K3ScV2O8 [P-3m1] was studied in r2SCAN, where its net magnetic moment equals 0.00 μB per atom.